Computed values

Q: What does r2SCAN meta-GGA give for the neutral Se vacancy (site 3 of 3) in monoclinic Hf2Sn2S5Se3 (No. 6) (24-atom cell) (remark: doubtful: the moment doesn't fit the electron count, so bands are partly filled on this k-mesh)?
A: The total magnetization of the cell is 1.335 μ_B and the largest on-site spin moment is 0.215 μ_B.